DFT results

Calculations on a Sr/Ga₂AsSb(001) stack with r2SCAN with HSE06 band edges (remark: this method failed a lab check: a barrier's change between two contacts on one III–V crystal; this method failed a lab check: a barrier's change between two nitrides or other such compounds on Si or Ge) yield an electron barrier height of -0.175 eV and a hole barrier height of 0.586 eV.
With r2SCAN+rVV10, we obtain for BaWO₄(001) [I4₁/a] grown on Sb₂S₃(100) [Pnma] a work of separation of 0.277 J/m², a minimum atom–atom distance between film and substrate of 2.75 Å and an interfacial dipole energy of -0.103 eV.
Calculations on Ca₄Bi₂O₉ in R32, rhombohedral with r2SCAN meta-GGA yield a rigidity modulus of 42 GPa and an E of 110 GPa.
Calculations on the ScTaO₄–GaN interface with r2SCAN meta-GGA (remark: a learned potential made the glass) yield a gate dielectric density of 5.61 g cm⁻³ and an ion-clamped dielectric constant of the insulator of 3.88.